{"formula": "B6 Ba7 O18 Rh1", "sg": "No. 148", "xc": "r2SCAN", "Ba-projected mean phonon frequency [1/cm]": 100, "Rh-projected mean phonon frequency [1/cm]": 248, "B-projected mean phonon frequency [1/cm]": 869, "O-projected mean phonon frequency [1/cm]": 449}